Within r²SCAN+D3(BJ), Sn3SeS5 in R3 is found to have a lowest optical phonon at the zone centre (negative if imaginary) of 73.46 cm⁻¹. Within PET-OMat-S+D3(BJ) (machine-learned potential), monoclinic SbNS$_2$F$_6$ in #12 (under 2 GPa) is found to have a lowest optical phonon at the zone centre (negative if imaginary) of 52.18 cm⁻¹. Within PBEsol, hexagonal BeNaP in #194 is found to have a lowest optical phonon at the zone centre (negative if imaginary) of 102.4 cm⁻¹, a mean lattice thermal conductivity at 300 K of 14.34 W/(m K), a lattice thermal conductivity across the c axis at 300 K of 19.06 W/(m K), a lattice thermal conductivity along the c axis at 300 K of 4.879 W/(m K) and a mean lattice thermal conductivity at 300 K with a single isotope of each element of 14.34 W/(m K). Within PET-MAD-S 1.6 (machine-learned potential), NaLiZrSe3 in C2/m (+1.6% biaxial strain in the (001) plane, other dimensions held) is found to have a lowest optical phonon at the zone centre (negative if imaginary) of 50.96 cm⁻¹. triclinic ordered BaZn$_{0.75}$Hg$_{0.25}$As in #1 was studied in r2SCAN, where its lowest optical phonon at the zone centre (negative if imaginary) equals 42.31 cm⁻¹. Gd2AsO2 in I4/mmm was studied in SevenNet-l3i5 (machine-learned potential), where its lowest optical phonon at the zone centre (negative if imaginary) equals 59.33 cm⁻¹. Within PET-OMat-S (machine-learned potential), TiN in P-6m2 (on the lattice of MoN) is found to have a lowest optical phonon at the zone centre (negative if imaginary) of 419.7 cm⁻¹. Within PET-MAD-S 1.6 (machine-learned potential), orthorhombic CuGe$_2$Sb$_3$ in #44 (remark: metallic, and in good metals electrons carry most of the heat; the lattice part leaves out scattering by electrons, so may be too high) is found to have a lowest optical phonon at the zone centre (negative if imaginary) of 55.63 cm⁻¹, a mean lattice thermal conductivity at 300 K of 13.01 W/(m K) and a mean lattice thermal conductivity at 300 K with a single isotope of each element of 13.27 W/(m K). tetragonal MgRb$_2$SiSe$_4$ in #121 was studied in r2SCAN, where its lowest optical phonon at the zone centre (negative if imaginary) equals 54.34 cm⁻¹. ScPt7 in Fm-3m was studied in PBEsol, where its lowest optical phonon at the zone centre (negative if imaginary) equals 84.88 cm⁻¹, its electron-phonon coupling constant λ equals 0.339 and its electrons' mean free path at 300 K equals 6.453 nm. monoclinic HfZn$_2$O$_4$ in #12 (ε$_{biax}$ = -0.5% in the (010) plane) was studied in HSE06, where its lowest optical phonon at the zone centre (negative if imaginary) equals 81.03 cm⁻¹. Mo2WSi6 in C222 was studied in HSE06, where its lowest optical phonon at the zone centre (negative if imaginary) equals 181.7 cm⁻¹.